PBE run on Al2AsSb (C222), neutral Sb-on-As antisite (site 2 of 2), 24-atom cell, from the pure elements (remark: doubtful: it includes the strain energy of another functional's geometry) finished: defect formation energy = 0.93 eV
PBEsol run on SnP3 (R-3m), neutral Sn vacancy, 32-atom cell, Sn-rich finished: defect formation energy = 1.18 eV